Computed values

Task: estimate the r2SCAN result for orthorhombic Pd3Cu2In in Cmmm.
Answer: formation energy per atom -0.3 eV/atom

Q: What does r2SCAN give for tetragonal Pd5AgBi2 in I4/mmm?
A: The imaginary part of the dielectric constant due to interband transitions at 0.5 eV is 38, the imaginary part of the dielectric constant due to interband transitions at 0.75 eV is 45, the imaginary part of the dielectric constant due to interband transitions at 1 eV is 44, the imaginary part of the dielectric constant due to interband transitions at 1.25 eV is 35, the imaginary part of the dielectric constant due to interband transitions at 1.5 eV is 26 and the imaginary part of the dielectric constant due to interband transitions at 2 eV is 24.

Q: What does r2SCAN give for Sc4CoRhCu2 in R-3m?
A: The density of states at the Fermi level is 0.60 per eV per atom.

Task: estimate the r2SCAN result for CrHfN2 in I41/amd.
Answer: ρλ product along the least favorable axis 23.8 ×10⁻¹⁶ Ω m² and transport spin polarization -34 %